Ga<sub>6</sub>InAlSb<sub>6</sub>As<sub>2</sub> (space group Imm2), -0.8% uniaxial strain along [010] by r2SCAN → energy relative to the unstrained cell 0.465 meV/atom, uniaxial stress, positive in tension -0.644 GPa
L12 Ni<sub>3</sub>Fe, +1.5% uniaxial strain along [111], other dimensions held by MACE-MPA-0 (machine-learned potential) → energy relative to the unstrained cell 2.909 meV/atom, uniaxial stress, positive in tension 5.466 GPa
LiHS (space group Pmc2<sub>1</sub>), -1% uniaxial strain along [010] by MACE-MPA-0 (machine-learned potential) → energy relative to the unstrained cell 0.175 meV/atom, uniaxial stress, positive in tension -0.359 GPa
Bi<sub>2</sub>LaLi (space group P4/nmm), +1.5% uniaxial strain along [110], other dimensions held by PET-OMat-S (machine-learned potential) → energy relative to the unstrained cell 1.805 meV/atom, uniaxial stress, positive in tension 1.292 GPa